Crystal	System	Theory	Remark	Result
amorphous SiO2 with 4.1 OH per nm²	MoCl5 adsorbed, 1.45 nm² cell, gas at 10 Pa	transition-state theory on HSE06-D3(BJ)//r2SCAN+rVV10	not checked against measurements; one patch of a glass that a learned potential made; the slab has a lower form	log10 θ_mol,eq (fractional, non-reactive) at 250 °C -3.5
NH₂/NH-terminated amorphous Si₃N₄ (4.3 NH₂/nm², 4.3 NH/nm²)	tetrakis(tert-butoxo)hafnium adsorbed on a full inhibitor layer of acetylacetone (enol) (bound by Hacac + NH2* → C5H7O2* + NH3; 3.4 per nm²), 1.16 nm² periodic slab, gas held at 10 Pa	transition-state theory on rev-vdW-DF2//r2SCAN+rVV10	not checked against measurements; crowded by its periodic images; one patch of a glass that a learned potential made; the slab has a lower form; with estimated vibrations	log10 θ_mol,eq (fractional, non-reactive) at 250 °C -9.3
pristine TiN(100)	bis(tert-butylimido)bis(dimethylamido)molybdenum adsorbed on a full inhibitor layer of bis(dimethylamino)dimethylsilane (bound by SiMe2(NMe2)2 → SiC4H12N* + C2H6N*; 1.1 per nm²), 1.78 nm² periodic slab, gas held at 10 Pa	transition-state theory on r2SCAN+rVV10	not checked against measurements; with estimated vibrations	log10 θ_mol,eq (fractional, non-reactive) at 250 °C -8.0
bare tungsten(110)	isopropoxodimethylaluminium adsorbed on a full inhibitor layer of acetic acid (bound by AcOH → C2H3O2* + ½ H2; 7.4 per nm²), 1.48 nm² periodic slab, gas held at 10 Pa	transition-state theory on r2SCAN+rVV10	not checked against measurements; with estimated vibrations	log10 θ_mol,eq (fractional, non-reactive) at 250 °C -1.0
bare ruthenium(0001)	bis(2,4-dimethylpentadienyl)ruthenium adsorbed on a full inhibitor layer of butanethiol (bound by BuSH → C4H9S* + ½ H2; 5.7 per nm²), less one molecule per cell,, 1.57 nm² periodic slab, gas held at 10 Pa	transition-state theory on rev-vdW-DF2//r2SCAN+rVV10	not checked against measurements; with estimated vibrations	log10 θ_mol,eq (fractional, non-reactive) at 250 °C -10.3
hydroxylated (1̄11) surface of monoclinic ZrO₂, with 4.5 bridging OH groups per nm²	MoO2Cl2 adsorbed on a full inhibitor layer of acetylacetone (enol) (bound by Hacac + OH* → C5H7O2* + H2O; 3.0 per nm²), less one molecule per cell,, 1.33 nm² periodic slab, gas held at 10 Pa	transition-state theory on HSE06-D3(BJ)//r2SCAN+rVV10	not checked against measurements; the reference layer relaxed to a lower form; with estimated vibrations	log10 θ_mol,eq (fractional, non-reactive) at 400 °C -2.6
amorphous Al2O3 with 7.2 OH per nm²	MoO2Cl2 adsorbed on a full inhibitor layer of ethanol (bound by EtOH + OH* → C2H5O* + H2O; 5.4 per nm²), 1.11 nm² cell, gas at 10 Pa	transition-state theory on rev-vdW-DF2//r2SCAN+rVV10	not checked against measurements; one patch of a glass that a learned potential made; the slab has a lower form; with estimated vibrations	log10 θ_mol,eq (fractional, non-reactive) at 400 °C -9.3
amorphous HfO₂ with 6.7×10¹⁴ OH/cm²	trichloro(cyclopentadienyl)hafnium adsorbed on a full inhibitor layer of bis(dimethylamino)dimethylsilane (bound by SiMe2(NMe2)2 + H* → SiC4H12N* + C2H7N; 1.7 per nm²), 1.19 nm² periodic slab, gas held at 10 Pa	transition-state theory on optB88-vdW//r2SCAN+rVV10	not checked against measurements; one patch of a glass that a learned potential made; with estimated vibrations	log10 θ_mol,eq (fractional, non-reactive) at 250 °C -7.7